Calculated properties

Compound; Case; Method; Remark; Result
pristine aluminum (111) substrate; "surface Al atom (bonded to 5 Al, and to O and N of the adsorbate; 0.4 Å above the adsorbate-free surface's top heavy atom) beside intact adsorbed N2O, adsorption density 0.91 nm⁻²"; r2SCAN on r2SCAN+rVV10 geometries; at best metastable, as a reacted form is lower; "ground-state Bader charge of Al 1.07 e; final-state Bader charge of Al, including the core-hole charge 0.03 e"
AlN(0001) slab with three F adatoms per four first-layer Al atoms; "surface Al atom (bonded to 3 N and F; 1.8 Å below the adsorbate-free surface's top heavy atom; one of 2 alike) beside intact adsorbed MeOH, adsorption density 1.00 nm⁻²"; r2SCAN on r2SCAN+rVV10 geometries; "the slab has an unscreened polarization field; a bond of the surface opens"; "ground-state Bader charge of Al 2.42 e; final-state Bader charge of Al, including the core-hole charge 2.65 e"
alpha-aluminum(III) oxide; Hf-H pair (Hf_Al–H_i), charge -2, atom: Al with 3 O at 1.79 to 1.84 Å, 2.1 Å from the defect; DFT (r2SCAN); the vacancy's electrons may be shared out unevenly; "ground-state Bader charge of Al 2.06 e; shift in the QTAIM atomic charge of Al from its value in the defect-free crystal -0.45 e"
zinc-blende aluminium arsenide; H-H pair (H_i–H_i), charge state 0; DFT (r2SCAN); -; "Al Bader charge (mean of 4 atoms, 2.5 Å from defect centre) 1.99 e; As Bader charge (mean of 2 atoms, 2.8 Å from defect centre) -1.96 e; As Bader charge (mean of 4 atoms, 2.9 Å from defect centre) -1.97 e; Al Bader charge (mean of 4 atoms, 4.7 Å from defect centre) 1.99 e"